Computed values

wurtzite GaN co-doped with Ca (16.7% of cation sites) and Zr (16.7% of cation sites), (0001) film, in-plane biaxial strain +2%, a single quasi-random Ga32Ca8Zr8N48 configuration | r2SCAN (remark: not checked against measurements) | square of the thickness-mode electromechanical coupling factor kt: 11.4 %
GaN:P (wurtzite, 8.33% of anion sites substituted), Ga48P4N44 periodic cell, no epitaxial constraint, relaxed lattice | PBEsol (remark: not checked against measurements) | square of the thickness-mode electromechanical coupling factor kt: 1.2 %